{"compound": "orthorhombic sodium hydroxide (NaOH)", "space_group": "Cmc2_1", "method": "DFT (r2SCAN)", "magnetization M [μB/atom]": 0.00}
{"compound": "β-C2S", "space_group": "P2_1/c", "method": "DFT (r2SCAN)", "formation energy from the elements [eV/atom]": -3.31, "measured": "formation enthalpy -2255 kJ/mol (β (larnite), 298.15 K)"}
{"compound": "monoclinic CuIrMo", "space_group": "P2/m", "method": "DFT (r2SCAN)", "mean atomic volume [Å³ per atom]": 14.0}
{"compound": "InP: InP with 2 N added, and 2 In and 1 P removed, structure 57aeab", "method": "PBEsol", "energy relative to the starting structure [eV]": -1.96}